DFT results

Calculations on interstitial hydrogen in low-density amorphous InGaZnO4 (4.75 g/cm³) (model 3 (168 atoms/cell)) with HSE06 (remark: a learned potential made the glass; not checked against measurements; the RPA puts such levels lower in energy) yield a level depth EC − ε(+1/-1) with each charge at its own most stable site (charge -1 limited to the hydride form) of -0.56 eV and a defect level +1/-1 below EC (positive = below the CBM), with each charge state at its minimum-energy site of -0.40 eV. Calculations on W at an interstitial site in t-HfO2 with r²SCAN (remark: this charge state isn't settled) yield a net atomic charge of W from Bader analysis, defect charge state +6 of 2.97 e, a net atomic charge of W from Bader analysis, defect charge state +4 of 2.32 e and a net atomic charge of W from Bader analysis, defect charge state +2 of 1.61 e. Calculations on the reaction O-H* + HfI4 → O-HfI3* + HI on hydroxylated m-ZrO2(-111) with 4.5 bridging OH/nm² (simulation cell cross-section 1.33 nm²) with ωB97M-V//r2SCAN+rVV10 (remark: r2SCAN+rVV10 missed its lab check on barriers; a lower path may exist; other bonds change too) yield an ETS relative to the separated reactants of -2.39 eV. Calculations on the reaction [C2H5O]* + Hf(NMe2)4 → NMe2* + [C2H5O]Hf(NMe2)3 (Hf(NMe2)4 = tetrakis(dimethylamido)hafnium) at a full inhibitor layer of ethanol (bound by EtOH → C2H5O* + ½ H2; 5.7 per nm²) on bare Ru(0001) (1.57 nm² cell, gas at 10 Pa) with transition-state theory on optB88-vdW//r2SCAN+rVV10 (remark: not checked against measurements; from a constrained structure, not a true saddle; the top may be a constrained point on the way into the layer; with estimated vibrations) yield a log10 of the forward rate constant from the adsorbed state (s⁻¹) at 250 °C of -7.3. With r2SCAN+rVV10, we obtain for a single Mo adatom on Cu(100) with a quarter monolayer of N (remark: this method missed its lab check on metal adatoms; the added element's arrangement is assumed; one such structure, met by chance) a free-atom-referenced adsorption energy once the atom has entered or restructured the surface of -4.881 eV. Calculations on H diffusing interstitially in Ti2AlC [P63/mmc] (at the top of the highest barrier on the 3D diffusion pathway, 1 C neighboring H) with r²SCAN yield a shortest H-C interatomic distance of 1.12 Å, a H offset from the nearest ideal C position of 1.04 Å and a jump length λ of the hydrogen atom of 1.51 Å. Calculations on an In atom (neighbours O at 2.07, 2.07, 2.13, 2.20 and 2.31 Å; nearest metal Ga at 3.21 Å; 3.05 Å from the defect) at interstitial H (charge 0; as H on metal; nearest metals Zn at 1.7 Å, Zn at 1.8 Å, Ga at 2.9 Å, In at 3.0 Å and Zn at 3.1 Å) in amorphous mixed oxide of indium, gallium and zinc in the atomic proportions 5:1:6 with HSE06 on r2SCAN geometries (remark: a learned potential made the glass; the structure isn't a minimum in HSE06; this method's Ga and In couplings were 30 to 70% too small in two measured radicals; the isotropic part lacks core polarization; this form is never the stable one in HSE06) yield an isotropic hyperfine parameter a for In-115 of -52.3 MHz, a ¹¹⁵In HFCC (smallest-magnitude principal component) of -50.7 MHz, a second-strongest principal hyperfine coupling to the indium-115 nucleus of -52.4 MHz and a ¹¹⁵In HFCC (largest-magnitude principal component) of -53.8 MHz. Calculations on the aqueous reaction H11N7Si4 (SMILES N[Si]12N[SiH]3N[SiH](N[SiH](N3)N1)N2) + H2O → H13N7OSi4 (SMILES N[SiH]1N[SiH]2N[SiH](N1)N[Si](N)(O)N2) (pure water as a continuum only, non-dissociated solutes at 1 mol/L) with DLPNO-CCSD(T)/CBS//B3LYP-D4 plus ωB97M-V/SMD solvation (remark: checked against only a few measurements) yield a Gibbs free energy of reaction at 25 °C of -81.8 kJ/mol. With detailed balance with unit sticking on optB88-vdW//rev-vdW-DF2, we obtain for the CH3NH2–TiSi2(131) adsorption system (Strukturbericht C54 substrate, Si/Ti termination, Miller indices in the a < b < c setting) (remark: the same calculation in rev-vdW-DF2 missed its lab check on binding energies) a log10 k_des (s⁻¹) at 200 °C of -0.5, a log10 k_des (s⁻¹) at 300 °C of 2.3 and a log10 k_des (s⁻¹) at 400 °C of 4.3. With optB88-vdW//rev-vdW-DF2, we obtain for the reaction Al(iPr-amd)I* → Al(iPr-amd)* + I* on Al/Ni-terminated NiAl(110) (iPr-amd: N,N'-diisopropylacetamidinate) (remark: this method puts whole depositions too far uphill; a bond is so stretched that an adsorbate may be little more than its pieces) a ΔE of reaction with adsorbates at infinite separation of -0.05 eV. With ωB97X-D3(BJ), we obtain for gaseous BEtCl2 (name: dichloro(ethyl)borane) a centre-to-ligand B–C distance of 1.561 Å, a centre-to-ligand B–Cl distance of 1.751 Å, a minimum C-B-Cl angle of 120 deg, a max. bond angle C-B-Cl of 123 deg and a ∠Cl–B–Cl of 117 deg. Calculations on the dissociation of CH2C* into CHC* and H* on the Si-terminated TiSi(210) surface (lattice parameters b < c < a) with r2SCAN+rVV10//rev-vdW-DF2 (remark: the same calculation in rev-vdW-DF2 missed its lab check) yield an energy barrier for the surface reaction from the adsorbed initial state of 1.06 eV. Calculations on SiO2 [P3121] (α-quartz structure, (01-11)[2-1-10] shear, all other stress components relaxed) with r²SCAN (remark: the indices depend on the axes' setting, which may be turned 180° about c from the usual one) yield a shear stress (true) at 1.4% applied shear strain of 0.40 GPa, a shear stress (true) at 3.5% applied shear strain of 1.03 GPa, a shear stress (true) at 7% applied shear strain of 2.17 GPa, a shear stress (true) at 10.5% applied shear strain of 3.58 GPa, a shear stress (true) at 14% applied shear strain of 5.37 GPa and a shear stress (true) at 17.5% applied shear strain of 7.48 GPa. With PBEsol, we obtain for W on Mo's site at the 1/2⟨111⟩ 71° mixed dislocation in Mo [Im-3m] (Burgers vector 1/2⟨111⟩, line along ⟨111⟩, glide plane (110), one defect per 8.1 Å of line) (remark: the same calculation in r2SCAN missed its lab check in other metals; only the best place tried, as it's hardly bound or is repelled) a binding energy to the dislocation (positive = attractive) of -0.01 eV. Calculations on an O atom (bonded to 1 In, 1 Ga and 1 Zn; 2.87 Å from the defect) at interstitial H (charge +1; as a hydroxyl; nearest metals Zn at 2.3 Å, Zn at 2.5 Å, Zn at 2.5 Å, In at 2.6 Å and In at 2.7 Å) in amorphous mixed oxide of indium, gallium and zinc in the atomic proportions 3:1:2 with HSE06 on r2SCAN geometries (remark: such values missed their lab check; a learned potential made the glass; the sign means little, as η is near 1) yield a C_Q (e²qQ/h) of ¹⁷O of -5.43 MHz. Calculations on a Zn atom (bonded to 4 O; 3.31 Å from the defect) at interstitial H (charge -1; as H on metal; nearest metals Zn at 1.8 Å, In at 1.9 Å, Ga at 2.7 Å, In at 3.2 Å and Ga at 3.2 Å) in amorphous mixed oxide of indium, gallium and zinc in the atomic proportions 1:3:2 with r²SCAN (remark: such values missed their lab check; a learned potential made the glass; usually not the lowest form at this charge) yield a ⁶⁷Zn NMR quadrupolar coupling parameter C_Q of 23.8 MHz and an EFG asymmetry parameter η of 0.68.